Relaxed structures from a DFT study of an ordered monolayer of the carboxylic acid C19H38O2 (R-COOH → RCOO* + H*, R = octadecyl, H* on a surface anion) on bare rutile TiO2(110)

They can include metastable forms, forms that only their symmetry keeps from distorting, and reference structures, such as a clean host or a free molecule. Many lattices were held, and may come from another functional. Learned potentials proposed many of the starting structures, and made any amorphous part.

A slab (38 C, 80 H, 30 O and 12 Ti atoms), relaxed in rev-vdW-DF2 with the first 18 atoms held:
160
Lattice="4.7614 3.4867 0 -3.8299 5.23 0 0 0 54" pbc="T T F"
H -3.136 5.734 1
H -0.756 7.477 1
H -0.01 4.998 1.433
H 2.371 6.741 1.433
O -1.346 6.812 1.391
O 1.035 8.555 1.391
O -1.915 2.615 2.001
O 0.466 4.358 2.001
Ti 0 0 3.27
Ti 2.381 1.743 3.27
O 0.441 1.895 3.27
Ti -0.725 3.487 3.27
O 2.821 3.639 3.27
O -1.89 5.078 3.27
Ti 1.656 5.23 3.27
O 0.491 6.821 3.27
O -1.915 2.615 4.538
O 0.466 4.358 4.538
O -3.812 5.212 5.311
O -1.419 6.966 5.31
O 0.038 2.449 6.53
Ti -2.612 6.093 6.538
Ti -1.895 2.606 6.555
O 2.427 4.199 6.552
Ti 0.488 4.344 6.634
O -1.456 4.498 6.55
O 0.925 6.242 6.572
Ti -0.231 7.838 6.563
O -3.8 5.229 7.875
O -1.446 6.963 7.865
O -1.87 2.615 8.537
O 0.477 4.311 8.545
Ti -0.704 3.456 9.826
O 2.843 3.634 9.793
O 0.52 6.792 9.769
Ti -1.43 6.957 9.804
Ti 0.951 8.68 9.819
O 0.468 1.864 9.942
O -1.873 5.073 9.929
Ti 1.748 5.26 9.911
O -1.888 2.611 11.094
O 0.498 4.361 11.117
O -1.172 7.143 11.827
O 0.668 8.46 11.886
H 0.22 4.512 12.086
C 3.542 2.599 12.453
H -1.459 2.661 12.594
O -1.239 2.526 13.595
O -0.099 4.501 13.596
C 3.358 2.696 13.953
H 2.703 3.579 14.098
C -0.511 3.474 14.158
H -1.043 7.036 14.264
H -3.365 5.436 14.387
H 1.409 7.177 14.705
C 0.794 8.091 14.795
H 0.51 2.307 15.573
C -0.176 3.176 15.595
H 1.361 4.677 15.816
H -1.089 2.813 16.1
H 3.62 4.005 16.333
C 0.453 8.351 16.269
C 0.461 4.331 16.355
H -0.232 5.191 16.371
H -2.446 5.87 16.728
H -0.141 7.502 16.665
H -2.475 4.166 17.188
C -3.091 5.084 17.17
H 1.526 3.069 17.748
C 0.818 3.92 17.78
H 2.346 5.411 18.13
H -0.09 3.54 18.289
H -0.237 1.164 18.593
C 1.42 5.044 18.616
C -3.442 5.48 18.608
H 0.722 5.902 18.636
H -1.582 6.506 19.024
H 0.692 8.176 19.065
H -1.594 4.807 19.515
C -2.214 5.724 19.49
H 2.427 3.746 20.02
C 1.732 4.608 20.044
H -1.499 2.598 20.436
H 0.803 4.235 20.52
H 0.661 1.829 20.904
C 2.329 5.714 20.908
C -2.549 6.142 20.924
H 1.636 6.576 20.932
H -0.685 7.171 21.319
H -3.175 5.36 21.398
H -0.691 5.471 21.808
C -1.311 6.388 21.791
H 3.315 4.395 22.308
C 2.629 5.263 22.334
H -0.592 3.239 22.73
H 1.694 4.898 22.805
H 1.576 2.49 23.213
C -1.526 2.874 23.202
H -2.213 3.742 23.229
C -1.634 6.803 23.228
H 0.233 7.83 23.616
H -2.258 6.02 23.703
H 0.227 6.129 24.103
C -0.393 7.047 24.089
H -0.542 1.552 24.601
C -1.226 2.422 24.628
H 0.321 3.881 25.021
H 2.601 5.547 25.101
H 2.497 3.148 25.512
C -0.614 3.519 25.495
H -1.299 4.388 25.523
C -0.716 7.459 25.525
H -3.608 4.989 25.926
H -1.345 6.677 25.996
H 1.136 6.774 26.409
C 0.521 7.694 26.392
H 0.369 2.195 26.893
C -0.315 3.064 26.921
H 1.231 4.52 27.327
H -1.251 2.7 27.39
H 3.406 3.795 27.811
C 0.293 4.159 27.793
H -0.391 5.029 27.817
C 0.189 8.104 27.827
H -2.705 5.629 28.245
H -0.446 7.323 28.291
H -2.727 3.925 28.721
C -3.341 4.846 28.703
H 1.263 2.831 29.197
C 0.578 3.701 29.221
H -0.362 3.336 29.68
H 2.124 5.151 29.653
H -0.468 0.942 30.119
C 1.179 4.79 30.106
C -3.684 5.252 30.136
H 0.498 5.663 30.127
H -1.815 6.257 30.562
H 0.439 7.956 30.594
H -1.848 4.557 31.049
C -2.459 5.48 31.021
H 2.12 3.443 31.508
C 1.447 4.321 31.534
H 0.498 3.963 31.981
H 3.01 5.741 31.994
H 0.409 1.589 32.414
C 2.053 5.396 32.433
C -2.811 5.898 32.448
H 1.389 6.28 32.447
H -3.455 5.123 32.905
H -0.933 6.908 32.899
C -1.584 6.128 33.328
H -0.984 5.208 33.419
H 2.941 4.024 33.848
C 2.297 4.922 33.867
H -0.844 2.814 34.349
H 1.336 4.599 34.309
H -1.864 6.449 34.344
C -1.825 2.506 34.75
H -2.459 3.407 34.805
H 3.095 5.631 35.777

A slab (38 C, 80 H, 30 O and 12 Ti atoms), relaxed in rev-vdW-DF2 with the first 18 atoms held:
160
Lattice="-6.2106 3.4867 0 -4.7614 -3.4867 0 0 0 54" pbc="T T F"
H -10.278 0.504 1
H -7.898 2.247 1
H -7.152 -0.232 1.433
H -4.771 1.511 1.433
O -8.488 1.582 1.391
O -6.107 3.325 1.391
O -6.676 -0.872 2.001
O -4.296 0.872 2.001
Ti -2.381 -1.743 3.27
O -4.321 -1.591 3.27
O -9.032 -0.152 3.27
Ti -5.486 0 3.27
Ti 0 0 3.27
O -1.94 0.152 3.27
O -6.651 1.591 3.27
Ti -3.105 1.743 3.27
O -6.676 -0.872 4.538
O -4.296 0.872 4.538
O -8.563 1.731 5.314
O -6.185 3.47 5.314
O -4.719 -1.037 6.539
Ti -6.658 -0.891 6.547
O -2.336 0.705 6.535
Ti -9.757 0.862 6.541
O -8.594 -0.733 6.552
Ti -4.276 0.859 6.62
O -6.219 1.008 6.561
Ti -7.378 2.598 6.576
O -10.946 0 7.876
O -8.575 1.735 7.884
O -6.664 -0.917 8.517
O -4.266 0.855 8.537
Ti -10.913 -0.019 9.814
Ti -5.534 -0.042 9.795
O -1.915 0.145 9.819
O -6.611 1.569 9.777
Ti -8.563 1.753 9.845
O -4.275 -1.615 9.926
O -9.006 -0.152 9.925
Ti -3.066 1.709 9.887
O -6.656 -0.879 11.036
O -4.288 0.84 11.114
O -8.211 1.944 11.907
O -6.393 3.288 11.858
H -4.46 0.522 12.061
H -6.9 -0.89 12.464
C -7.289 2.624 12.484
O -6.994 -0.954 13.501
O -4.916 -0.024 13.474
C -7.286 2.673 14.009
C -5.895 -0.501 14.069
H -4.199 -2.905 14.311
H -1.877 -0.095 14.273
H -5.157 2.382 14.332
H -7.648 1.691 14.362
C -5.951 3.069 14.674
C -5.923 -0.586 15.567
H -3.852 -1.088 15.832
H -4.174 0.635 15.775
H -6.33 -1.57 15.857
H -6.67 0.149 15.921
C -4.563 -0.317 16.175
C -6.008 3.062 16.218
H -8.982 0.774 16.528
H -5.288 -3.16 16.573
H -8.705 -0.962 16.593
H -6.404 2.09 16.571
C -9.413 -0.174 16.905
C -4.602 -0.271 17.69
H -2.797 0.892 17.862
H -2.542 -0.848 17.967
H -5.292 0.526 18.021
H -5.027 -1.214 18.086
C -3.224 -0.038 18.285
C -9.463 -0.12 18.444
H -7.634 1.02 18.71
H -3.94 -2.804 18.765
H -7.411 -0.722 18.815
H -5.146 2.429 18.83
C -8.093 0.095 19.111
C -3.246 0.055 19.802
H -6.179 -2.299 19.984
H -1.197 -0.556 20.097
H -3.919 0.875 20.111
H -3.696 -0.867 20.218
C -1.867 0.267 20.406
C -8.133 0.186 20.645
H -8.805 1.009 20.949
H -6.293 1.311 20.885
H -6.084 -0.432 21.001
H -8.592 -0.734 21.055
C -6.757 0.393 21.295
C -1.9 0.364 21.924
H -4.831 -1.995 22.129
H -2.571 1.188 22.226
H -6.065 3.234 22.238
H -2.358 -0.555 22.339
C -5.286 -2.915 22.544
C -6.794 0.492 22.827
H -7.463 1.319 23.127
H -4.954 1.617 23.063
H -7.255 -0.424 23.242
H -4.744 -0.127 23.173
C -5.417 0.698 23.471
C -5.328 -2.823 24.064
H -3.498 -1.696 24.284
H -6.002 -1.999 24.364
H -9.495 0.046 24.392
H -1.027 -0.257 24.473
C -3.956 -2.617 24.695
C -5.456 0.793 25.001
H -3.619 1.918 25.242
H -3.408 0.174 25.35
H -6.127 1.617 25.302
H -5.917 -0.126 25.412
C -4.082 0.997 25.647
C -4.004 -2.527 26.217
H -4.678 -1.703 26.516
H -2.172 -1.404 26.451
H -10.678 0.039 26.621
H -8.172 0.338 26.555
C -8.844 1.161 26.857
C -4.129 1.089 27.175
H -7.057 -1.269 27.425
H -2.082 0.473 27.525
H -4.803 1.912 27.475
H -4.591 0.168 27.583
C -2.759 1.293 27.824
C -8.9 1.247 28.38
H -7.077 2.382 28.642
H -3.369 -1.42 28.675
H -6.855 0.638 28.738
H -9.364 0.324 28.779
C -7.536 1.455 29.037
C -2.813 1.376 29.351
H -5.75 -0.971 29.613
H -5.524 -2.714 29.708
H -8.255 -1.294 29.652
H -3.269 0.45 29.751
C -6.208 -1.899 30.006
C -7.613 1.531 30.561
H -2.093 -1.144 30.852
H -8.073 0.6 30.947
H -5.562 0.948 30.93
H -5.812 2.689 30.87
C -6.26 1.747 31.24
C -6.272 -1.821 31.533
H -6.965 -1.014 31.826
H -4.451 -0.655 31.821
H -4.208 -2.405 31.933
H -1.957 0.735 31.927
C -4.907 -1.592 32.18
C -6.342 1.788 32.768
H -9.314 -0.497 33.129
H -6.773 0.837 33.133
H -7.055 2.577 33.073
H -4.271 1.237 33.189
H -4.979 -1.529 33.278
C -4.992 2.029 33.444
H -5.089 2.053 34.541

A slab (38 C, 80 H, 30 O and 12 Ti atoms), relaxed in rev-vdW-DF2 with the first 18 atoms held:
160
Lattice="4.7614 3.4867 0 -3.8299 5.23 0 0 0 54" pbc="T T F"
H -3.136 5.734 1
H -0.756 7.477 1
H -0.01 4.998 1.433
H 2.371 6.741 1.433
O -1.346 6.812 1.391
O 1.035 8.555 1.391
O -1.915 2.615 2.001
O 0.466 4.358 2.001
Ti 0 0 3.27
Ti 2.381 1.743 3.27
O 0.441 1.895 3.27
Ti -0.725 3.487 3.27
O 2.821 3.639 3.27
O -1.89 5.078 3.27
Ti 1.656 5.23 3.27
O 0.491 6.821 3.27
O -1.915 2.615 4.538
O 0.466 4.358 4.538
O -3.816 5.22 5.307
O -1.419 6.972 5.307
O 0.04 2.458 6.537
O -1.456 4.504 6.543
Ti -2.613 6.103 6.538
Ti -1.901 2.612 6.648
O 2.418 4.2 6.569
Ti 0.475 4.346 6.553
O 0.919 6.243 6.574
Ti -0.238 7.841 6.554
O -3.791 5.23 7.853
O -1.446 6.963 7.868
O 0.436 4.321 8.541
O -1.871 2.633 8.564
O 2.845 3.654 9.75
Ti -3.776 5.222 9.777
Ti 1.628 5.168 9.79
O 0.515 6.806 9.759
Ti -1.398 6.983 9.824
O 0.467 1.887 9.922
Ti -0.672 3.478 9.948
O -1.865 5.098 9.951
O 0.501 4.374 11.073
O 2.817 6.077 11.169
O 0.725 8.554 11.769
O 2.694 2.046 11.869
H 2.446 6.211 12.08
C 3.579 2.8 12.408
H 0.109 4.519 12.578
O -0.108 4.482 13.58
O 1.572 5.999 13.732
H 0.257 1.173 13.768
C 3.44 3.186 13.857
H 2.581 3.877 13.869
C 0.73 5.257 14.258
H 3.123 2.299 14.432
C -0.096 0.389 14.46
H -3.105 4.885 14.535
H -0.971 1.942 15.686
C -0.393 1.01 15.829
C 0.61 5.056 15.753
H 1.211 4.148 15.959
H -0.432 4.782 15.99
H 1.531 1.975 16.08
H 2.028 6.626 16.152
H 3.717 3.822 16.422
C 1.116 6.209 16.613
H 0.369 7.022 16.617
C 0.863 1.3 16.651
H -2.401 5.587 16.782
H 0.061 2.874 17.907
C 0.571 1.899 18.026
H 2.161 4.965 18.034
C 1.413 5.782 18.049
H 2.533 2.747 18.388
H -1.94 3.888 18.434
H 0.502 5.353 18.511
H -0.149 1.245 18.557
C 1.814 2.075 18.898
C 1.935 6.922 18.922
H -1.501 6.329 18.996
H 1.174 7.723 18.978
H 0.999 3.6 20.201
C 1.508 2.622 20.293
H 3.076 5.677 20.27
C 2.314 6.478 20.333
H 3.463 3.461 20.692
H -1.036 4.585 20.715
H 0.783 1.948 20.793
H 1.432 6.021 20.824
C 2.744 2.772 21.179
C -1.914 4.124 21.209
H -2.678 4.923 21.282
H -0.57 7.026 21.255
H -0.752 2.874 22.535
H 1.908 4.26 22.512
C 2.426 3.284 22.584
C -1.521 3.667 22.612
H -0.385 0.64 22.998
H -0.121 5.267 23.012
H 1.707 2.593 23.068
H 2.365 6.682 23.101
C 3.658 3.431 23.477
C -0.996 4.794 23.5
H 0.348 7.686 23.546
H -1.766 5.585 23.581
H 0.173 3.537 24.815
H 2.813 4.904 24.818
C 3.336 3.931 24.885
C -0.602 4.323 24.898
H 0.519 1.297 25.304
H 0.786 5.928 25.323
H 2.622 3.232 25.364
H -1.475 3.84 25.38
C -0.193 0.593 25.779
H -3.496 4.851 25.84
C -0.089 5.444 25.801
H -0.864 6.23 25.887
H -1.046 2.052 27.131
H 1.08 4.18 27.109
C -0.518 1.08 27.191
C 0.3 4.961 27.196
H 1.422 1.939 27.622
H 1.676 6.568 27.648
H 3.531 3.862 27.663
H -0.573 4.467 27.667
C 0.711 1.228 28.088
H -2.588 5.488 28.145
C 0.801 6.074 28.115
H 0.022 6.855 28.204
H -0.153 2.675 29.444
H 1.966 4.798 29.414
C 0.374 1.703 29.501
C 1.185 5.577 29.507
H -0.344 0.994 29.959
H 2.31 2.554 29.967
H -2.206 3.696 29.976
H 0.311 5.077 29.969
C 1.591 1.841 30.417
C 1.683 6.68 30.439
H -1.711 6.1 30.476
H 0.902 7.458 30.541
H 2.843 5.377 31.71
C 1.23 2.309 31.827
H 0.706 3.28 31.76
C 2.074 6.164 31.823
H 0.504 1.6 32.266
H -1.289 4.257 32.286
H 1.2 5.669 32.29
H 3.169 3.161 32.351
C 2.437 2.441 32.754
C -2.159 3.761 32.76
H -2.927 4.55 32.885
H -0.877 6.705 32.874
H 2.144 2.793 33.757
H -1.033 2.4 34.005
C -1.752 3.23 34.135
H -0.214 4.711 34.579
H 2.123 6.279 34.63
C -1.137 4.307 35.028
H -1.833 5.15 35.169
H -0.88 3.914 36.024

A slab (38 C, 82 H, 43 O and 18 Ti atoms), relaxed in rev-vdW-DF2 with the first 27 atoms held:
181
Lattice="-8.5913 1.7433 0 1.4492 -6.9734 0 0 0 54" pbc="T T F"
H -6.449 -4.726 1
H -4.068 -2.983 1
H -1.687 -1.239 1
H -3.322 -5.462 1.433
H -0.941 -3.719 1.433
O -4.658 -3.648 1.391
O -2.277 -1.905 1.391
H -7.152 -0.232 1.433
O -8.488 1.582 1.391
O -0.466 -4.358 2.001
O -6.676 -0.872 2.001
O -4.296 0.872 2.001
O -5.202 -5.382 3.27
Ti -1.656 -5.23 3.27
O -2.821 -3.639 3.27
Ti -4.761 -3.487 3.27
Ti 0.725 -3.487 3.27
O -6.701 -3.335 3.27
O -0.441 -1.895 3.27
Ti -2.381 -1.743 3.27
O -4.321 -1.591 3.27
Ti -5.486 0 3.27
Ti 0 0 3.27
O -1.94 0.152 3.27
O -0.466 -4.358 4.538
O -6.676 -0.872 4.538
O -4.296 0.872 4.538
O -4.73 -3.513 5.313
O -2.346 -1.768 5.31
O -8.56 1.722 5.312
O -0.884 -6.271 6.525
Ti -5.923 -4.391 6.546
O -7.093 -2.783 6.523
Ti -3.543 -2.623 6.536
O -4.713 -1.046 6.516
Ti -0.439 -4.378 6.608
O -2.385 -4.227 6.582
O 0.002 -2.477 6.577
Ti -6.653 -0.904 6.578
Ti -1.163 -0.886 6.566
Ti -4.267 0.856 6.597
O -6.216 1.006 6.575
O -7.135 -5.217 7.873
O -4.75 -3.486 7.886
O -2.367 -1.748 7.861
O -0.399 -4.415 8.536
O -6.604 -0.938 8.532
O -4.249 0.792 8.532
O -5.18 -5.451 9.829
O -2.768 -3.676 9.82
Ti -4.713 -3.539 9.8
O -0.373 -1.942 9.758
Ti -2.336 -1.806 9.804
Ti -5.454 -0.064 9.751
O -1.924 0.114 9.824
Ti -8.55 1.703 9.822
Ti -1.533 -5.259 9.902
Ti 0.723 -3.538 9.95
O -6.637 -3.396 9.976
O -4.263 -1.637 9.964
O -2.87 -6.063 11.143
O -0.434 -4.386 11.085
O -6.609 -0.912 11.117
H -3.379 -5.394 11.669
O -2.029 -1.667 11.809
O -4.522 -3.82 11.853
H -6.124 -1.485 11.901
O -0.219 -0.306 11.862
C -1.091 -1.052 12.43
C -4.964 -3.266 12.928
O -5.593 -2.171 12.979
H -0.351 -3.342 13.436
H -5.538 1.043 13.546
C -0.986 -1.316 13.908
H -7.62 -0.525 13.903
H -2.769 -4.826 13.992
C -0.073 -2.54 14.143
C -4.757 -3.986 14.242
C -3.786 -5.16 14.278
H -1.998 -1.523 14.291
H -0.583 -0.427 14.42
H -5.765 -4.328 14.544
H -4.479 -3.221 14.988
H 0.632 -5.011 15.051
H -4.364 -0.706 15.055
C -0.164 -3.075 15.573
H -6.752 -2.13 15.647
C -3.761 -5.789 15.672
H -3.171 0.459 15.665
C 0.807 -4.23 15.819
H -1.201 -3.41 15.773
C -4.191 0.06 15.837
H -6.221 0.794 15.906
H 0.038 -2.26 16.297
H -3.561 -5.004 16.429
H -6.989 -4.999 16.68
H -3.285 -2.437 16.691
C 0.698 -4.85 17.212
C -4.266 -0.582 17.223
H -5.848 -3.806 17.308
H -0.323 -5.253 17.362
H -2.199 -1.213 17.356
H -5.274 -1.022 17.366
C -6.868 -4.214 17.454
C -3.209 -1.655 17.472
H 0.826 -4.06 17.979
H -4.172 0.206 17.997
H -2.369 -4.17 18.304
H -7.457 0.25 18.271
C -6.957 -4.862 18.836
C -3.325 -2.309 18.848
H -4.894 -5.515 18.918
H -1.267 -2.966 18.979
H -4.339 -2.74 18.964
H -0.826 -0.062 18.979
C -2.282 -3.397 19.093
C -7.354 1.025 19.057
H -6.849 -4.081 19.615
H -3.239 -1.531 19.633
H -1.465 -5.928 19.905
H -6.481 -1.493 19.852
C -7.439 0.36 20.431
C -2.402 -4.06 20.464
H -5.375 -0.291 20.523
H -0.348 -4.733 20.572
H -3.419 -4.485 20.58
H 0.143 -1.818 20.567
C -6.386 -0.727 20.647
C -1.365 -5.157 20.695
H -7.336 1.132 21.219
H -2.306 -3.29 21.255
H -5.534 -3.263 21.453
H -1.98 -0.715 21.512
C -6.486 -1.401 22.015
C -1.474 -5.821 22.067
H -4.426 -2.06 22.119
H -7.499 -1.835 22.137
H 0.584 -6.485 22.168
C -5.439 -2.491 22.242
H -3.937 0.724 22.191
C -1.879 0.061 22.297
H -6.392 -0.633 22.809
H -1.376 -5.049 22.856
H -4.612 -5.028 23.075
H -1.047 -2.47 23.128
C -5.549 -3.153 23.615
H -3.494 -3.828 23.729
H -6.565 -3.578 23.738
C -1.982 -0.596 23.673
H 0.074 -1.268 23.775
H -2.997 -1.02 23.803
C -4.511 -4.249 23.856
C -0.942 -1.69 23.908
H -5.452 -2.379 24.402
H -1.88 0.181 24.456
H -0.14 -4.229 24.748
H -5.175 0.179 24.71
C -4.626 -4.896 25.236
H -2.585 -5.608 25.349
C -1.047 -2.338 25.289
H -5.649 -5.301 25.366
H -2.067 -2.748 25.425
H -7.592 -1.296 25.387
C -0.022 -3.446 25.525
C -5.058 0.965 25.483
H -4.511 -4.117 26.016
H -0.928 -1.56 26.069
H 0.807 -5.989 26.39
H -4.251 -1.578 26.368
C -0.13 -4.088 26.909
C -5.179 0.333 26.87
H -1.149 -4.5 27.038
H -3.123 -0.38 27.036
H -6.201 -0.072 26.995
C 0.907 -5.186 27.14
H -6.66 -3.044 27.056
C -4.151 -0.771 27.114
H -3.619 -5.852 27.638
H -0.02 -3.303 27.68
H 0.804 -5.643 28.136
H -4.264 -1.222 28.113

A slab (38 C, 82 H, 43 O and 18 Ti atoms), relaxed in rev-vdW-DF2 with the first 27 atoms held:
181
Lattice="7.142 5.2301 0 -3.8299 5.23 0 0 0 54" pbc="T T F"
H -3.136 5.734 1
H -0.756 7.477 1
H 1.625 9.221 1
H -0.01 4.998 1.433
H 2.371 6.741 1.433
O -1.346 6.812 1.391
H 4.751 8.485 1.433
O 1.035 8.555 1.391
O 3.415 10.299 1.391
O -1.915 2.615 2.001
O 0.466 4.358 2.001
O 2.846 6.102 2.001
Ti 0 0 3.27
Ti 2.381 1.743 3.27
O 0.441 1.895 3.27
Ti -0.725 3.487 3.27
Ti 4.761 3.487 3.27
O 2.821 3.639 3.27
O -1.89 5.078 3.27
Ti 1.656 5.23 3.27
O 5.202 5.382 3.27
O 0.491 6.821 3.27
Ti 4.037 6.973 3.27
O 2.871 8.565 3.27
O -1.915 2.615 4.538
O 0.466 4.358 4.538
O 2.846 6.102 4.538
O -3.806 5.221 5.303
O -1.423 6.965 5.316
O 0.945 8.704 5.307
O 0.043 2.458 6.537
O 2.419 4.198 6.549
O 4.8 5.94 6.549
Ti 2.137 9.575 6.514
Ti -1.902 2.602 6.58
Ti 0.482 4.352 6.579
O -1.456 4.504 6.554
Ti -2.614 6.1 6.556
Ti 2.858 6.09 6.62
O 0.919 6.241 6.56
Ti -0.251 7.831 6.577
O 3.306 7.987 6.557
O -3.814 5.232 7.85
O -1.444 6.974 7.89
O 0.962 8.697 7.856
O -1.881 2.614 8.532
O 2.847 6.075 8.55
O 0.487 4.35 8.551
Ti -0.715 3.52 9.726
O 5.209 5.374 9.776
O 2.934 8.547 9.77
Ti 0.953 8.693 9.787
Ti 3.305 10.452 9.763
Ti 2.382 1.747 9.877
O 0.44 1.87 9.896
O 2.872 3.638 9.877
O -1.89 5.056 9.892
O 0.505 6.809 9.897
Ti 3.991 6.927 9.881
Ti 1.708 5.25 10.003
O 0.478 4.306 11.135
O 2.89 6.097 11.105
O -1.867 2.585 11.159
O 2.37 1.794 11.828
H -1.365 2.047 11.807
O 1.262 8.841 11.8
O 6.834 5.058 11.854
H 0.649 3.682 11.979
C 2.12 9.555 12.426
C 1.655 1.87 12.899
O 0.758 2.744 13.071
H -2.039 5.096 13.487
H 0.259 6.113 13.558
C 5.854 4.306 13.932
H 2.305 7.373 13.921
C -1.864 6.081 13.953
H 4.779 4.43 14.151
H 4.647 8.206 14.162
H 6.392 5.173 14.344
C -0.411 6.149 14.436
C 2.509 8.222 14.596
H 1.264 0.971 14.793
H -0.303 4.043 14.847
H -0.232 7.118 14.94
H 2.024 4.976 15.01
C 3.974 8.214 15.042
C -0.101 4.989 15.377
H 4.109 6.083 15.404
H 1.883 8.058 15.49
H 4.192 9.149 15.591
H -0.7 1.84 15.677
C 1.338 4.972 15.879
C 4.295 7.024 15.953
H 1.477 2.839 16.166
H -0.79 5.017 16.244
H 1.549 5.899 16.446
H 3.786 3.816 16.495
C 5.718 7.022 16.513
C 1.641 3.76 16.755
H 5.878 4.88 16.806
H 3.579 7.018 16.798
H -1.262 2.717 17.098
H -2.795 5.882 17.175
C 3.055 3.755 17.326
C 6.024 5.806 17.393
H 0.913 3.717 17.59
H -0.604 6.844 17.564
H 3.212 4.671 17.929
C 0.29 0.575 17.99
H 1.68 7.845 17.968
C 3.36 2.526 18.177
H 5.283 5.754 18.215
H 3.779 8.89 18.211
H 0.429 1.484 18.606
H -1.08 4.648 18.629
C -3.233 4.566 18.833
C 0.931 7.758 18.78
H 2.613 2.45 18.992
H 1.108 5.613 18.987
C -1.829 4.563 19.44
H 3.384 6.609 19.415
H 1.062 8.663 19.404
C 1.235 6.516 19.614
H 3.161 9.71 19.646
H -1.663 2.415 19.654
H 0.625 3.392 20.064
H -1.698 5.467 20.065
C 2.633 6.517 20.224
C -1.526 3.319 20.278
H 2.809 4.371 20.432
H 0.483 6.426 20.423
C -0.121 3.309 20.879
H 5.087 5.358 20.858
H 2.759 7.421 20.851
H 0.038 1.16 21.093
H -2.272 3.235 21.092
C 2.937 5.275 21.058
H 2.331 2.125 21.495
H 0.017 4.212 21.503
C 0.18 2.064 21.715
C 4.336 5.277 21.668
H 2.186 5.186 21.868
H 0.673 8.362 21.899
C 1.586 2.053 22.312
H 4.464 6.186 22.286
H 2.957 9.326 22.314
H -0.564 1.984 22.531
C 4.636 4.042 22.516
H -2.092 5.135 22.548
H 1.73 2.961 22.927
H 0.202 6.102 22.929
C 2.206 9.272 23.126
C -1.946 6.046 23.161
H 3.885 3.964 23.326
H 2.334 7.133 23.397
H 6.174 4.961 23.725
C -0.538 6.039 23.751
H 4.637 8.106 23.797
H -0.37 3.895 24.019
H -2.686 5.977 23.981
C 2.485 8.049 23.998
H 1.909 4.919 24.347
H -0.391 6.955 24.354
C -0.227 4.816 24.615
C 3.886 8.025 24.607
H 4.027 5.877 24.796
H 1.733 8.004 24.81
H -0.796 1.595 25.24
C 1.19 4.842 25.184
H 4.028 8.922 25.24
H -0.957 4.758 25.446
C 4.174 6.769 25.433
H 1.444 2.692 25.481
H 1.321 5.765 25.775
C 1.545 3.633 26.047
C 5.58 6.743 26.028
H 3.428 6.687 26.244
H 2.584 3.694 26.412
H 5.769 5.809 26.583
H -1.407 2.355 26.722
H 0.885 3.562 26.927
